Calculated properties

When the reaction O-Co(C5H5)* + iPrOH → O-Co(OiPr)* + CpH (co-reactant's ligand exchange; following O-H* + CoCp2 → O-Co(C5H5)* + CpH; the grafted Co is bonded to one O and one OH of the surface) on α-cristobalite SiO$_{2}$(101) surface with a single-silanol density of 4.9 nm⁻² (periodic surface cell, 1.63 nm²) is calculated with HSE06-D3(BJ)//r2SCAN+rVV10 (remark: r2SCAN+rVV10 missed its lab check on barriers; a second program differs on some of this step's energies; the reference surface isn't in its lowest form; the reference surface relaxed to a lower form), the E$_{a}$ from the adsorbed state is 1.10 eV, the E$_{TS}$ relative to separated reactants is 0.12 eV, the reverse barrier relative to an intermediate state is 0.62 eV and the overall activation energy, largest rise from any state to a later one, with desorption included is 1.43 eV.